Calculated properties

1. fluorinated monoclinic HfO2(001) surface with 7.6 bridging F atoms per nm², C atom (bonded to 3 H and N; one of 2 alike) of intact adsorbed HNMe2, adsorbate coverage of 0.95 per nm²: r²SCAN on r²SCAN+rVV10 geometries (remark: one of several forms of this termination; the surface is metastable, as it has a lower form) ground-state partial charge on C from Bader analysis 0.36 e, Bader charge on core-ionised C, counting the hole's positive charge -0.78 e, increase in the adsorbate's Bader electron population with the core hole (an overestimate of the charge transfer) 0.12, range of initial-state C 1s core-level shifts among like atoms (max − min) 0.09 eV
2. bare (0001) face of beta-Si3N4, C atom (bonded to H, 2 C and Zr) of intact adsorbed ZrCp(NMe2)3, adsorbate coverage of 0.67 per nm²: r²SCAN on r²SCAN+rVV10 geometries (remark: the surface is metastable, as it has a lower form; partly dissociated, with a bond stretched by over 18%) ground-state partial charge on C from Bader analysis -0.35 e, Bader charge on core-ionised C, counting the hole's positive charge -1.26 e, increase in the adsorbate's Bader electron population with the core hole (an overestimate of the charge transfer) 0.26
3. adsorbate-free Cu(100), C atom (in C5MoO5; bonded to O and Mo) of reacted Mo(CO)6 (split into C5MoO5 (on Cu) and CO (on Cu)), adsorbate coverage of 0.99 per nm²: r²SCAN on r²SCAN+rVV10 geometries (remark: other products may be lower) ground-state partial charge on C from Bader analysis 0.93 e